crystal	system	theory	remark	core-level Si 2p3/2 binding energy (from the vacuum level of the adsorbate-free surface, calibrated to one measured line) [eV]	core-level Si 2p3/2 binding-energy shift (relative to the substrate's own line) [eV]
clean Si(111) 2×2, adatom/rest-atom reconstructed	surface Si atom (bonded to 3 Si, and to Cl of the adsorbate; 0.2 Å above the adsorbate-free surface's top heavy atom) beside reacted HCl (split into Cl (on Si) and H (on Si)), coverage 0.65 × 10¹⁴ cm⁻²	PBEsol ΔSCF on r2SCAN+rVV10 geometries	the real surface's full reconstruction is left out; other products may be lower	105.13	0.91